Simulation summary

RhTiAs (P-62m)
functional: r²SCAN+SOC
density of states within about 0.2 eV of the Fermi level: 0.542 states/eV per atom

La2OS2 (Ibam), neutral La interstitial, 30-atom cell, from the pure elements
functional: rSCAN
remark: doubtful: it includes the strain energy of another functional's geometry
formation energy: 2.81 eV